DFT results

1. LuScNi4B4C2 (space group P4/mmm), spin-orbit: if heavy: Eliashberg theory (on r2SCAN's linear response, with PBEsol's spin-orbit correction) clean-limit coherence length (r2SCAN, with any SOC correction) 11 nm, superconducting gap variation across the Fermi surface (r2SCAN, SOC-corrected where applicable) 71 %, electron–phonon coupling constant times mean square phonon energy (r2SCAN, including any spin–orbit correction) 1528 meV²
2. ScHf4Tc3O (space group P4/mmm), spin-orbit: if heavy: Eliashberg theory (on r2SCAN's linear response, with PBEsol's spin-orbit correction) clean-limit coherence length (r2SCAN, with any SOC correction) 790 nm, superconducting gap variation across the Fermi surface (r2SCAN, SOC-corrected where applicable) 213 %, electron–phonon coupling constant times mean square phonon energy (r2SCAN, including any spin–orbit correction) 229 meV²